Q: What does DFT (r2SCAN) give for interstitial H complexed with interstitial H in o-hafnium(IV) oxide [No. 29] (charge 0, C1 symmetry, local vibrational mode: the 4th highest of 4, mainly a rattling of the whole H2 molecule)?
A: The harmonic wavenumber is 959 cm-1.

Q: What does ωB97M-V/SMD//B3LYP-D4 give for the aqueous cleavage of the Si-O bond of Si(CH3)-O at a corner of the cage Si4O6, whose other corners bear H (a cluster model of a low-k organosilicate) by acid hydrolysis with H3O⁺ (adduct-free direct pathway, 1 M etchant, 3 added explicit waters) (remark: this method missed its lab check; probably too high, as the hydronium must stay beside the bond)?
A: The electronic energy change on forming the reactant complex from the isolated reactants is -30.0 kJ mol⁻¹, the electronic energy of the transition state relative to the separated reactants (Si-O forms, Si-O breaks and 2 H transfers) is 27.4 kJ/mol and the electronic energy of the exit-channel complex relative to the separated-reactant asymptote is -77.3 kJ mol⁻¹.